DFT results

Rh₄SnAs₃ (space group Pm, monoclinic) by r2SCAN → real dielectric function ε1(633 nm) 7.9, ε″(633 nm) 22
LiEu₂ (space group I4/mmm, tetragonal) by r2SCAN → real dielectric function ε1(633 nm) -5.1, ε″(633 nm) 14
Tm₃Rh₃Ga₈ (space group Immm, orthorhombic) by r2SCAN → real dielectric function ε1(633 nm) 2.6, ε″(633 nm) 22
SrAg₃Ge (space group I4mm, tetragonal) by r2SCAN → real dielectric function ε1(633 nm) 4.4, ε″(633 nm) 20
V4Rh5In (space group P4/mmm) by r2SCAN → real dielectric function ε1(633 nm) 1.0, ε″(633 nm) 35
Ba₄Cu₃Zn (space group Pmm2, orthorhombic) by r2SCAN → real dielectric function ε1(633 nm) -8.1, ε″(633 nm) 11
AgZn₂Al₂ (space group R3̄m, rhombohedral) by r2SCAN → real dielectric function ε1(633 nm) -40, ε″(633 nm) 26
Y₂RuPdC (space group P4/mmm, tetragonal) by r2SCAN → real dielectric function ε1(633 nm) -2.7, ε″(633 nm) 10